Computed values

r²SCAN+rVV10 predicts that InAlTe$_3$ (No. 14) has a calculated band gap E$_g$ of 0.9 eV.

r²SCAN predicts that La$_2$YRh$_4$Ge$_3$ (No. 115) has a bulk elastic modulus of 122 GPa.

HSE gives Pt$_2$AlO$_6$ (No. 58) a calculated band gap in one spin channel of 2.86 eV.

r²SCAN gives Sr$_3$U$_4$N$_9$ (No. 146) a density of states effective mass for electrons of 15 m_0, an effective density of states in the conduction band at 300 K of 1.4e+21 cm⁻³, an energy offset of the next same-spin conduction band of 0.10 eV, an energy separation to the opposite-spin conduction band minimum of 0.00 eV, an effective mass (holes) of 8.0 m_0 and a hole density-of-states effective mass of 11 m_0.

r²SCAN gives Y$_3$InB (No. 221) a g(E$_F$) of 0.96 per eV per atom.

r²SCAN gives RbMg$_4$Tl$_5$ (No. 123) a real part of the dielectric function at 633 nm of -21 and an imaginary part of the dielectric function at 633 nm of 8.8.

r²SCAN predicts that La$_2$Ir$_3$Sb$_4$ (No. 62) has a mean Bader charge on lanthanum atoms of 1.59 e, a mean Bader charge on iridium atoms of -1.19 e and a mean Bader charge on antimony atoms of 0.10 e.

r²SCAN gives TaNb2B6 (P6/mmm) an E$_{form}$ of -0.7 eV/atom.

HSE gives NiMnSe$_4$ (No. 10) a calculated band gap E$_g$ of 0.0 eV.

r²SCAN gives Y$_3$Pt$_4$Ge$_4$ (No. 71) an unscreened intraband plasma energy of 2.93 eV, a smallest principal value of unscreened ħω_p of 2.29 eV, a lowest plasmon energy of 15.75 eV, a total solar absorptance of an opaque surface of 53 %, a luminous transmittance T$_{lum}$ for a 10 nm thin film of 23 % and a hyperbolic bandwidth of 0.00 eV.

r²SCAN predicts that ScTiCu$_4$GaAl (No. 123) has an interband part of Im ε(ω) at a photon energy of 3 eV of 15 and an interband part of Im ε(ω) at a photon energy of 5 eV of 12.

HSE gives Co$_2$CrGe (No. 123) a calculated band gap E$_g$ of 0.0 eV.

r²SCAN predicts that Li$_4$ScPu$_3$Se$_8$ (No. 166) has a hull distance of 6 meV per atom, an E$_{coh}$ per atom of 4.29 eV/atom, a density of 6.35 g/cm3 and a formation energy E$_f$ calculated with spin–orbit coupling (SOC) of -1.755 eV/atom.

r²SCAN gives Au2AgGe (P4/mmm) a cell volume per atom of 18 Å^3/atom.

r²SCAN shifted to the HSE06 gap predicts that Cs4Be3O5 (C2/c) has a refractive index for 589 nm light polarised parallel to the b-axis of 1.76, a RI at 589 nm (vibration direction 55° from a) of 1.78 and a n(589 nm) at 28° from c of 1.80.

r²SCAN+rVV10 predicts that Rb$_2$BiScTe$_4$ (No. 10) has an a-axis hole effective mass of 0.84 m_0, a hole effective mass along the b axis of 1.1 m_0 and a hole effective mass perpendicular to the ab plane of 11 m_0.

r²SCAN predicts that ZrNi$_4$Al$_8$ (No. 139) has a g(E$_F$) of 0.46 per eV per atom.

r²SCAN predicts that Hf3RhGe3 (C2/m) has a Fermi-level density of states g(E$_F$) in the presence of SOC of 0.39 per eV per atom.

r²SCAN+rVV10 predicts that Sr3Rh2Sb3 (Cmcm) has an interband part of Im ε(ω) at a photon energy of 3 eV of 7.4 and an interband part of Im ε(ω) at a photon energy of 5 eV of 6.4.

r²SCAN+U+rVV10 predicts that Cs$_4$NaMn$_3$Br$_{12}$ (No. 229) has a cell volume per atom of 31 Å^3/atom.

r²SCAN+rVV10 gives InSb2Se (Cm) a resistivity × MFP, worst axis of 53.7 ×10⁻¹⁶ Ω m².

r²SCAN+rVV10 gives PtPb$_3$Bi (No. 136) an absorption cross section per unit volume of a small sphere in water from 400 to 700 nm of 12 μm²/μm³ and an absorption cross section per unit volume of a small sphere in water from 700 to 1350 nm of 3.2 μm²/μm³.

r²SCAN gives Mg$_3$Cu$_2$Al (No. 227) a g(E$_F$) of 0.24 per eV per atom.

r²SCAN+rVV10 predicts that RbNa2PuBr6 (R3) has a valence-band separation E$_{v1}$ − E$_{v2}$ within the VBM spin channel of 0.19 eV and an energy spacing ΔE between the α- and β-spin valence-band tops of 1.69 eV.

r²SCAN+U gives tetragonal UNa2Cl6 (P4_2/mnm) an electric field gradient V$_{zz}$ at Na of 0.059 ×10²¹ V/m², a quadrupole asymmetry parameter for sodium of 0.57, a magnitude of C$_Q$(Na) of 0.148 MHz and a frequency of the uppermost Na NQR line of 0.078 MHz.

r²SCAN predicts that CuAu$_3$Zn$_4$ (No. 166) has an interband part of Im ε(ω) at a photon energy of 0.5 eV of 53, an interband part of Im ε(ω) at a photon energy of 0.75 eV of 27, an interband part of Im ε(ω) at a photon energy of 1 eV of 9.7, an interband part of Im ε(ω) at a photon energy of 1.25 eV of 4.9, an interband part of Im ε(ω) at a photon energy of 1.5 eV of 3.2 and an interband part of Im ε(ω) at a photon energy of 2 eV of 6.4.

r²SCAN predicts that Sc$_5$MgZr$_4$ (No. 123) has a plasma frequency of 2.76 eV, a v$_F$,rms of 2.53 ×10⁵ m/s, an electrical resistivity times electron MFP of 18.7 ×10⁻¹⁶ Ω m², a smallest intraband plasma frequency of 1.25 eV, a largest principal plasma frequency of 3.26 eV and a ρ$_{0λ}$ along the best axis of 13.5 ×10⁻¹⁶ Ω m².

r²SCAN+rVV10 predicts that HgI$_2$Cl$_8$ (No. 15) has a hull distance of 27 meV per atom, an E$_{coh}$ per atom of 1.75 eV/atom, a density of 3.71 g/cm3 and a formation energy E$_f$ calculated with spin–orbit coupling (SOC) of -0.461 eV/atom.

HSE gives CaNiO$_3$ (No. 167) a calculated band gap in one spin channel of 2.71 eV.

r²SCAN shifted to the HSE06 gap gives Ba$_3$Ir(CN)$_3$ (No. 176) a long-wavelength refractive index of 2.50, an electronic contribution to the dielectric constant of 6.24, a n(589 nm) of 3.06, a birefringence Δn at long wavelengths of 0.440, a birefringence at a wavelength of 589 nm of 0.708 and a photon energy hν at the 1 per micron onset of direct absorption of 2.13 eV.

r²SCAN+rVV10 gives Rb$_5$As$_2$Br$_2$ (No. 64) a mean Bader charge on rubidium atoms of 0.77 e, a mean Bader charge on arsenic atoms of -1.08 e and a mean Bader charge on bromine atoms of -0.85 e.

r²SCAN+U+rVV10 gives Tl$_2$VCl$_5$ (No. 123) an E$_{form}$ of -1.3 eV/atom.